DFT results

According to rev-vdW-DF2//r2SCAN+rVV10, the reaction N(surface) + 2 H2O(g) → 2 O(surface) + NH3(g) + 1/2 H2(g) on cubic TaN(100) from a bare start, with 10.4 N per nm² substituted, each by 2 O (0.77 nm² supercell) (remark: not checked against measurements; a rebuilt layer, which a real surface needn't reach; r2SCAN+rVV10's magnetism here may be an artefact; the slab may be too thin; the starting surface has a lower form) has an average ΔE of reaction over the coverage range from zero to the present coverage of -2.37 eV and an interval-averaged reaction energy (coverage from 7.8/nm² to the current coverage) of -1.92 eV. According to rev-vdW-DF2 + harmonic transition-state theory, outward diffusive transport of oxygen at the stepped (10-15)-oriented Ru surface (adsorbate density 4.9 O nm⁻² (5/cell), subsurface-to-surface path of the weakest-bound atom between its lowest-energy sites, initial depth up to 2.15 Å, remaining adsorbates on the surface) (remark: not checked against measurements) has a rate constant at 200 °C expressed as log₁₀(k/s⁻¹) of 12.2, a rate constant at 300 °C expressed as log₁₀(k/s⁻¹) of 12.3 and a rate constant at 400 °C expressed as log₁₀(k/s⁻¹) of 12.4. At the HSE06 ΔSCF on r2SCAN+rVV10 geometries level, a surface F atom (bonded to Zr of the adsorbate; 0.7 Å above the adsorbate-free surface's top heavy atom) beside reacted ZrCp(NMe2)3 (split into C9H17FN2Zr (with F from the slab, with no bond to the surface) and C2H6N (on Si)) on α-cristobalite SiO₂(101) at a surface fluorine coverage of 4.9 nm⁻² (adsorbed at an areal density of 0.61/nm²) (remark: its lab check passed, but had no case like this; other products may be lower) shows a F 1s binding energy (referenced to the vacuum level of the adsorbate-free surface, calibrated to one measured line) of 689.73 eV. At the ωB97M-V/SMD//B3LYP-D4 with no outer waters and a literature proton hydration energy level, the 0/−1 couple [Cu(C₄H₄O₅)(H₂O)₅]/[Cu(C₄H₄O₅)(H₂O)₃]⁻ in water, with 2 H₂O released (ligand, in any protonation state: L-malate) (remark: this method missed its lab check; the method's mean absolute error on like measurements is 0.49 V) shows a standard potential E° vs. SHE of 0.28 V. According to DD-RSH-CAM, Coᵢ in zeta-niobium pentoxide (remark: a lower state may be missing; less sure for a partly filled d or f shell; an unsure finite-size correction; this method missed its lab check) has a trap level E_t − E_v (+7/+3) of 1.03 eV and a trap depth E_c − E_t (+7/+3) of 3.79 eV. At the HSE level, Ge_Al in ordered In₀.₂₅Al₀.₇₅P in P-43m (chemically ordered alloy) (remark: this method missed its lab check on levels) shows a photoluminescence linewidth at 300 K for recombination of a valence-band hole with the defect in charge state 0 of 0.28 eV. According to ωB97M-V/C-PCM//B3LYP-D4 with no outer waters, the ligand-exchange equilibrium [TeO(OH)₂(H₂O)] + C₃H₄O₄ ⇌ [Te(C₃H₃O₄)(OH)₃] + H₂O in water (ligand, in any protonation state: malonate) (remark: not checked against measurements, and ωB97M-V/SMD's mean absolute error on binding constants is 9.3 log units) has a base-10 logarithm of the equilibrium constant at 25 °C of 4.9. According to HSE, N on O's site next to Ti on Hf's site in monoclinic HfO2 in P21/c (charge +2, spin 1/2, on the O site with 3 Hf at a mean 2.08 Å, about C1 symmetry, nucleus: O with 1 Ti at 1.93 Å and 2 Hf at 2.13 to 2.20 Å, 2.46 Å from the atom with the most spin) has a smallest-magnitude principal value of the ¹⁷O hyperfine tensor of -2.59 MHz, a ¹⁷O principal hyperfine coupling constant (middle by magnitude) of -3.12 MHz, a ¹⁷O principal hyperfine coupling constant (largest in magnitude) of -30.8 MHz and an A_iso^core(¹⁷O) of 7.89 MHz. At the rev-vdW-DF2 level, Si₂Cl₆ decomposition (Si₂Cl₆* → 2 SiCl₃*) on Si-terminated Mo₃Si(110) predosed with 3.0 CO per nm² (supercell area of 1.35 nm²) (remark: this method missed its lab check on clean surfaces' barriers; DFT didn't follow the whole path; it binds differently on the clean surface; the clean surface's value is doubtful) shows a change in apparent activation energy relative to the clean surface, both measured from the gas phase of 0.44 eV. According to HSE06 ΔSCF on HSE06+D3(BJ) geometries, an Al atom (bonded to 3 O at 1.68 to 1.92 Å and 1 F at 1.77 Å; bonded to the added F; 2.5 Å into the amorphous Al2O3 from the interface) at an O dangling bond (backed by two Al) with F in place of the O (charge 0; 2.0 Å into the amorphous Al2O3 from the interface) in a stack of amorphous Al2O3 on monolayer MoS2 (remark: atoms' shifts narrowly missed their lab check; one small model of the interface; the frozen core made Al's shifts 12% off in test molecules) has an E_B − ⟨E_B⟩ for Al 2p (average taken inside the amorphous Al₂O₃ without the defect) of 0.40 eV. At the r2SCAN+rVV10 level, a metal-ferroelectric-metal stack of (001)-oriented P4mm PbTiO₃ and Cu(001) electrodes at zero bias (17 cation planes, TiO₂-terminated, fcc Cu strained to the film, abrupt single-domain model, planes counted from the interface the polarization points away from) (remark: not checked against measurements; the electrode is strained by up to 8.7%) shows an out-of-plane polar offset Δz(cation–anion) at cation plane 7 of 0.25 Å, an out-of-plane polar offset Δz(cation–anion) at cation plane 8 of 0.31 Å, an out-of-plane polar offset Δz(cation–anion) at cation plane 9 of 0.25 Å, an out-of-plane polar offset Δz(cation–anion) at cation plane 10 of 0.31 Å, an out-of-plane polar offset Δz(cation–anion) at cation plane 11 of 0.25 Å and an out-of-plane polar offset Δz(cation–anion) at cation plane 12 of 0.31 Å. According to rev-vdW-DF2, CH₃N(CH₂)CH₂* on Al-terminated NiAl(100) has a Bader net charge Q_ads of -1.55 e, an adsorbate-induced work function change, one adsorbate per 1.0 nm² of -0.56 eV and a wavenumber of the stiffest harmonic adsorbate mode of 3010 cm^-1. At the PBEsol on r2SCAN geometries level, an extra Ti atom in amorphous Ni50Ta50 (relaxed from the largest voids, mean over sites) (remark: not checked against measurements; a learned potential made the glass) shows an E_sol vs. bulk Ti of 0.18 eV and an E_sol at the saddle point of the easiest hop, referenced to bulk Ti of 1.71 eV. At the r²SCAN level, vacancy-assisted niobium migration in Ru₂Al₃ in I4/mmm (occupying the Al lattice site, associated with a missing Al atom) shows a Bader charge on Nb at the saddle point of 1.00 e, a m_Nb at the TS of 0 Bohr magnetons, a relaxation volume at the saddle point of 0.2 Å3, a shortest Nb–Ru separation in the transition-state geometry of 2.53 Å and a shortest Nb–Al separation in the transition-state geometry of 2.69 Å. At the r2SCAN on HSE06 geometries level, the (V_B + O_N) complex in zinc-blende boron nitride (charge +1, spin 3/2, about C3v symmetry, nucleus: N with 4 B at 1.56 to 1.57 Å, 2.41 Å from the atom with the most spin, mean of 6 alike) (remark: a state with opposed spins is lower; not HSE06's ground state) shows a ¹⁴N quadrupole coupling constant e²qQ/h of 0.39 MHz and a N↑ − N↓ in the atom's Voronoi cell of 0.053 electrons. At the HSE06+D3(BJ) level, a selenium vacancy near the interface of amorphous Al₂O₃ on monolayer WSe₂ (1.5 Å inside the 1L-WSe₂ from interface 2, site with 3 bonds to W) (remark: one site in one model; shallow levels aren't counted) shows a lowest-energy charge state when the Fermi level lies at the monolayer WSe₂ valence-band edge of 0.00 e and a stable defect charge at E_C − E_F = 0 in 1L WSe₂ of -2 e. At the PBEsol ΔSCF on r2SCAN+rVV10 geometries level, an N atom (bonded to 2 C and Hf; one of 2 alike) of intact adsorbed HfCp(NMe2)3 on bare Si₀.₅Ge₀.₅(100) in the p(2×2) buckled-dimer reconstruction (adsorbed at an areal density of 0.82/nm²) (remark: its lab check passed, but had no case like this; one random arrangement of the alloy; partly dissociated, with a bond stretched by over 18%; at best metastable, as a reacted form is lower) shows a N 1s binding energy (referenced to the vacuum level of the adsorbate-free surface, calibrated to one measured line) of 402.73 eV. According to r2SCAN-D4//ωB97X-D3(BJ), the reactant complex of the gas-phase abstraction Rh(EtCp)(CO)2 + NH2 → Rh(cyclo[C(CH2CH2)CHCHCHCH])(CO)2 + NH3 (in the doublet electronic state) (remark: not checked against measurements) has an enthalpy minus the summed enthalpies of the isolated reactants, all at 298 K of -17.9 kJ/mol. At the r2SCAN+rVV10 level, a wurtzite-phase AlN (0001) layer between two grounded Ru (0001) contacts (8 cation planes thick, hcp Ru strained to fit the film, abrupt single-domain model, with 2/3 N added for each outermost cation at its top interface) (remark: not checked against measurements; such voltages were far off in lab checks, mostly with the wrong sign) shows a built-in voltage V_bi (top minus bottom electron barrier, D = 0) of -0.69 V. At the r2SCAN+rVV10 level, wurtzite AlN with O on 6.25% of the anion sites and compensating vacancies on 2.08% of the cation sites ((0001) film at 0% biaxial strain, Al47N45O3 cell, uniform polarization reversal through the layered hexagonal structure) (remark: this method missed its lab check; real films switch at far lower fields) shows an intrinsic switching field from the maximum slope of the energy path, forward of 38.8 MV/cm and an intrinsic coercive field from max. dE/dP along the path, backward switching of 38.8 MV/cm. At the r2SCAN+rVV10 level, AlN in the flat-layer P6_3/mmc-type hexagonal structure (planarity imposed), with Zn on 8.33% and Hf on 8.33% of cation sites (+3% biaxial strain relative to the wurtzite phase's (0001) plane, one Al₄₀Zn₄Hf₄N₄₈ SQS cell) shows an effective coordination of N atoms of 4.0 and a mean N bond length of 1.919 Å. According to rev-vdW-DF2, Si-terminated hexagonal MoSi₂(10-11) with one Mo atom 2.4 Å below the surface replaced by Ti has a nearest Ti–Mo separation of 3.10 Å. At the RPBE level, interfacial diffusion of B along the Ti-terminated Cu(111)–TiN(111) coincidence boundary (4:3 surface unit cells, twist angle 30°, in-plane strain in TiN of -2.4% and -2.4%) (remark: the same calculation in r2SCAN missed its lab check; an idealized interface) shows an energy change on segregation from the lowest-energy site in bulk Cu (negative if energetically favourable) of -1.25 eV. According to r2SCAN on HSE06 geometries, the (Oᵢ + Sc_Si) complex in 4H-silicon carbide (4H polytype, charge +1, spin 1, on the quasi-cubic site of Si, about C1 symmetry, nucleus: Si with 1 O at 1.68 Å and 3 C at 1.84 to 1.86 Å, 2.63 Å from the atom with the most spin) (remark: the ground state is unsure; the isotropic part lacks core polarization) has an isotropic hyperfine interaction with the ²⁹Si nucleus of -17.2 MHz and a ²⁹Si anisotropic HFCC A_aniso (A∥ = A_iso + 2A_aniso) of -1.98 MHz.